{"compound": "trigonal Mo2S2SeTe", "space_group": "P3m1, #156", "system": "neutral Te-on-Mo antisite (Te_{Mo}) (next to 6 S), 24-atom cell, from the pure elements", "method": "LDA", "formation energy [eV]": 5.5}
{"compound": "Si4Ge3C", "space_group": "P-43m", "system": "neutral Ge vacancy, 32-atom cell, from the pure elements", "method": "PBEsol", "formation energy [eV]": 1.7}
{"compound": "rhombohedral Ti2CN", "space_group": "R-3m, #166", "system": "neutral N-on-C antisite (N_{C}), under +1.5% of biaxial strain in the (0001) plane ({111} on the underlying cubic axes), 28-atom cell, from the pure elements", "method": "PET-OMat-S (machine-learned potential)", "formation energy [eV]": -1.7}
{"compound": "rhombohedral Li4Cl3Br", "space_group": "R-3m, #166", "system": "neutral Cl-on-Br antisite (Cl_{Br}), 32-atom cell, from the pure elements", "method": "PBEsol", "remark": "doubtful: it includes the strain energy of another functional's geometry", "formation energy [eV]": -0.4}
{"compound": "trigonal Zn2MgO3", "space_group": "P3m1, #156", "system": "neutral H at an interstitial site (H_{i}), 36-atom cell, from the pure elements", "method": "PBEsol", "remark": "doubtful: it includes the strain energy of another functional's geometry", "formation energy [eV]": 0.9}
{"compound": "GeSn5N8", "space_group": "F-43m", "system": "neutral N vacancy (next to 4 Sn), 28-atom cell, from the pure elements", "method": "PBEsol", "formation energy [eV]": 1.5}
{"compound": "tetragonal IrV", "system": "neutral vacant Ir site (Va_{Ir}), under +0.75% of biaxial strain in the (001) plane, 32-atom cell, Ir-rich", "method": "LDA", "remark": "doubtful: it includes the strain energy of another functional's geometry", "formation energy [eV]": 3.8}
{"compound": "rhombohedral Ge5Si", "space_group": "R3, #146", "system": "neutral Si-on-Ge antisite (Si_{Ge}) (site 5 of 6), 24-atom cell, Ge-rich", "method": "rev-vdW-DF2", "remark": "doubtful: it includes the strain energy of another functional's geometry", "formation energy [eV]": -0.2}
{"compound": "orthorhombic GaInCdO4", "space_group": "Imma, #74", "system": "neutral vacant O site (Va_{O}) (next to 1 Cd, 1 Ga and 2 In), 28-atom cell, from the pure elements", "method": "PBE+D3(BJ)", "remark": "doubtful: it includes the strain energy of another functional's geometry", "formation energy [eV]": 3.5}
{"compound": "rhombohedral ZrSiC2", "space_group": "R3m, #160", "system": "neutral Zr-on-Si antisite (Zr_{Si}), 28-atom cell, from the pure elements", "method": "PBE", "remark": "doubtful: it includes the strain energy of another functional's geometry", "formation energy [eV]": -0.2}
{"compound": "trigonal Hg6SSe2Te3", "space_group": "P3m1, #156", "system": "neutral vacant Se site (Va_{Se}) (site 2 of 2), 36-atom cell, from the pure elements", "method": "PBEsol+D3(BJ)", "remark": "doubtful: it includes the strain energy of another functional's geometry", "formation energy [eV]": 2.5}
{"compound": "monoclinic Al6NbTi", "space_group": "C2/m, #12", "system": "neutral vacant Al site (Va_{Al}) (next to 8 Al, 1 Nb and 3 Ti), 24-atom cell, from the pure elements", "method": "PET-OMat-S (machine-learned potential)", "formation energy [eV]": 2.3}
{"compound": "trigonal MoWSe2Te2", "space_group": "P3m1, #156", "system": "neutral vacant Mo site (Va_{Mo}) (next to 6 Se), 36-atom cell, from the pure elements", "method": "rev-vdW-DF2", "formation energy [eV]": 5.0}
{"compound": "RuNi2AgAl4", "space_group": "P4/mmm", "system": "neutral Ni-on-Ag antisite, 32-atom cell, from the pure elements", "method": "PBEsol", "remark": "doubtful: it includes the strain energy of another functional's geometry", "formation energy [eV]": -1.6}
{"compound": "CrHf2CN2", "space_group": "P3m1", "system": "neutral Cr-on-Hf antisite (next to 3 C and 3 N), 24-atom cell, from the pure elements", "method": "BLYP", "remark": "doubtful: it includes the strain energy of another functional's geometry", "formation energy [eV]": 2.5}
{"compound": "cubic Na3SbO3", "space_group": "I-43m, #217", "system": "neutral Li at an interstitial site (Li_{i}), 28-atom cell, from the pure elements", "method": "PBEsol", "formation energy [eV]": 0.8}
{"compound": "tetragonal Pb2Rh", "space_group": "I4/mcm, #140", "system": "neutral Pb-on-Rh antisite (Pb_{Rh}), 24-atom cell, Rh-rich", "method": "SevenNet-l3i5 (machine-learned potential)", "formation energy [eV]": 1.4}
{"compound": "rhombohedral GeSi7", "space_group": "R3m, #160", "system": "neutral Li at an interstitial site (Li_{i}), under +1% of biaxial strain in the (0001) plane ({111} on the underlying cubic axes), 32-atom cell, from the pure elements", "method": "optB88-vdW", "remark": "doubtful: it includes the strain energy of another functional's geometry", "formation energy [eV]": 0.6}
{"compound": "rutile MgF2", "space_group": "P42/mnm, #136", "system": "neutral vacant Mg site (Va_{Mg}), under +1.5% of biaxial strain in the (001) plane, 24-atom cell, Mg-rich", "method": "PBE+D3", "remark": "doubtful: it includes the strain energy of another functional's geometry", "formation energy [eV]": 12.9}
{"compound": "rhombohedral GaAl3O6", "space_group": "R-3, #148", "system": "neutral vacant Ga site (Va_{Ga}), 40-atom cell, from the pure elements", "method": "r2SCAN+rVV10", "remark": "doubtful: it includes the strain energy of another functional's geometry", "formation energy [eV]": 9.9}
{"compound": "rhombohedral GaNi3Mg2", "space_group": "R-3m, #166", "system": "neutral Ga-on-Ni antisite (Ga_{Ni}), 24-atom cell, from the pure elements", "method": "PBEsol", "formation energy [eV]": -0.1}
{"compound": "monoclinic SnAl4Cu4Pd", "space_group": "Cm, #8", "system": "neutral Al-on-Cu antisite (Al_{Cu}) (next to 4 Al, 3 Cu, 1 Pd and 2 Sn), 30-atom cell, from the pure elements", "method": "PBE", "remark": "doubtful: it includes the strain energy of another functional's geometry", "formation energy [eV]": 1.0}
{"compound": "cubic GaIn3Sb4", "space_group": "P-43m, #215", "system": "neutral Sb self-interstitial (Sb_{i}), 32-atom cell, from the pure elements", "method": "PBE", "remark": "doubtful", "formation energy [eV]": 2.1}
{"compound": "cubic Cu", "space_group": "Fm-3m, #225", "system": "neutral vacancy (Va_{Cu}), 27-atom cell, from the pure elements", "method": "r²SCAN", "formation energy [eV]": 1.0, "experiment": "Cu (Fm-3m): vacancy formation energy 1.3 eV (monovacancy formation enthalpy, quenching)"}